DFT results

compound, symmetry, system, observed, theory, remark, formation energy from the elements [eV per atom]
rutile VO2, P42/mnm, -, formation enthalpy -713 kJ/mol (tetragonal), PBEsol, doubtful, -2.45
Sc2AlGa3As6, P31m, -, -, PBEsol, -, -0.43
Sc2TaNbO8, Immm, -, -, PBEsol, -, -3.16
In6Ga6S6Te5Se, "P31m, trigonal", -, -, PBE+D3(BJ), -, -0.39
Hg3Mg3Se5S, "P31m, trigonal", -, -, r²SCAN, doubtful: it includes the strain energy of another functional's geometry, -0.84
SnZnSe2, R3m, -, -, PBE+D3(BJ), -, -0.40
Bi4Sb2S9, -, two-dimensional (2D) nanosheet, -, rev-vdW-DF2, doubtful: it includes the strain energy of another functional's geometry, -0.37
NbCl4, "C2/m, monoclinic", -, "formation enthalpy -694.5 kJ/mol, or -1.44 eV/atom (298 K)", PET-MAD-S 1.6+D3(BJ) (machine-learned potential), -, -1.60
Ag2ZnSiSe4, "I-4, tetragonal", -, -, PBE, -, -0.39
HfMgB4, "Immm, orthorhombic", -, -, PBEsol, doubtful: it includes the strain energy of another functional's geometry, -0.56
SiGe2N4, P1, -, -, PBEsol, doubtful, -0.48
ilmenite-type KSbO3, -, -, -, PBEsol+D3, -, -1.65
CuInW2O8, "C2/c, monoclinic", -, -, r²SCAN, doubtful: it includes the strain energy of another functional's geometry, -2.01
RuCo2NiSi8, "Pmmm, orthorhombic", -, -, PBEsol, -, -0.51
Ga2NP, "P3m1, trigonal", -, -, PBEsol, -, -0.24
In2GaAlSe6, "R3, rhombohedral", -, -, PBE, doubtful: it includes the strain energy of another functional's geometry, -0.51
LaScO3, "R-3c, rhombohedral", -, -, PBE, -, -3.48
Zr2Ti2Te3Se5, -, two-dimensional (2D) nanosheet, -, PBEsol, -, -1.02
BiSbTe3, "Immm, orthorhombic", -, -, MACE-MPA-0 (machine-learned potential), doubtful: it relaxed to a cell whose proportions differ from the given one's by over 8%, -0.07
HfTiMoN3, "Pm, monoclinic", -, -, PBE, -, -1.20
thortveitite-type Y2Si2O7, -, -, -, vdW-DF-cx, doubtful: it includes the strain energy of another functional's geometry, -3.36
MnFeCo, I4mm, -, -, PBEsol, doubtful, 0.01
BaSnF4, P4/nmm, "sheet, 1 layer", -, SevenNet-0 (machine-learned potential), doubtful: it includes the strain energy of another functional's geometry, -3.08
As2Se3, "C2/m, monoclinic", -, "As2Se3 (phase not stated): formation enthalpy -102.51 kJ/mol, or -0.21249 eV/atom (single crystal, 298.15 K)", PBE+D4, -, -0.13
RuNiSi2, "P21, monoclinic", -, -, SevenNet-l3i5 (machine-learned potential), -, -0.59
Al2CS, R3m, -, -, MACE-MPA-0 (machine-learned potential), -, -0.05
Ge3SiC, "Cm, monoclinic", -, -, PBE+D3(BJ), doubtful: it includes the strain energy of another functional's geometry, 0.32
WMoS2Se2, "Cm, monoclinic", "two-dimensional (2D) nanosheet, 1 monolayer", -, SevenNet-l3i5+D3(BJ) (machine-learned potential), -, -0.70
K2Na3Cl5, I4/mmm, -, -, PBE+D3, doubtful: it includes the strain energy of another functional's geometry, -1.98
YMn6Sn3SiGe2, "P-6m2, hexagonal", -, -, PBEsol, doubtful: it includes the strain energy of another functional's geometry, -0.28
K2AgBi, Cmcm, -, -, MACE-MPA-0 (machine-learned potential), -, -0.34
Cs2AgGaF6, "Fm-3m, cubic", -, -, WC, -, -2.41